Within r²SCAN+SOC, Bi incorporated on the Mo sublattice in A15 Mo₃Al (1 out of 24) is found to have a substitutional energy of 4.27 eV.
A neutral Ag vacancy (next to 10 Ag and 2 Cr) in CrAg₇ in Fm3̄m, cubic (supercell size: 32 atoms) was studied in PBEsol+DMFT, where its largest screened d-shell local moment in the paramagnetic phase equals 4.662 μB and its highest instantaneous on-site magnetic moment of the d electrons equals 4.700 μB.
Within HSEsol, a (010)-oriented ScZr₅Rh₆ surface in Cmmm, orthorhombic (6.9 Å thick film) is found to have a work function of 4.12 eV.
Within r2SCAN, P substituting for Sb (next to 2 Al and 2 Ga) in Ga2AlSb3 in Cmc21 (1 in 24) is found to have a unit cell dimension a of 12.95 Å, a unit cell dimension b of 7.458 Å, a lattice parameter c of 7.108 Å, an average of the 4 shortest interatomic distances from the doping site of 2.434 Å and a ΔV_atom/V_atom of -1.456 %.
Neutral Au on the Rh site in YRhAu₂ in I4/mmm, tetragonal (supercell size: 36 atoms) was studied in r2SCAN, where its electronic density of states near the Fermi level (within about 0.4 eV) equals 0.285 states/eV per atom.
Cu₂ZnIn₂Se₅ in Cm, monoclinic was studied in PBEsol, where its E_form equals -0.45 eV per atom.
a (100)-oriented Pd₂Ge₃ surface in Pnma, orthorhombic (8.4 Å thick film) was studied in HSE06 (remark: doubtful), where its electronic density of states near the Fermi level (within about 0.2 eV) equals 0.591 states/eV per atom.
Within LDA, a (111)-oriented film of Y₆Al₂C (~11 Å thick, indexed on the ordered crystal's axes) is found to have an electronic density of states near the Fermi level (within about 0.2 eV) of 0.741 states/eV per atom.
A neutral V vacancy in VTe4 in Cccm (30-atom cell, V-rich) was studied in HSE06 (remark: doubtful: it includes the strain energy of another functional's geometry), where its defect formation enthalpy ΔHf equals 1.65 eV.
Within r2SCAN, V₁₃Cr₃ in Amm2, orthorhombic is found to have an electronic density of states near the Fermi level (within about 0.4 eV) of 1.346 states/eV per atom.
A 2D sheet of V₂MoTe₆ in C2/m, monoclinic (thickness 1 layer) was studied in r²SCAN+D3(BJ), where its electronic density of states near the Fermi level (within about 0.2 eV) equals 0.325 states/eV per atom.
a (100)-oriented Ta₃Al₂ surface in P4/mbm, tetragonal (17.3 Å thick film) was studied in r2SCAN, where its electronic density of states near the Fermi level (within about 0.2 eV) equals 0.483 states/eV per atom.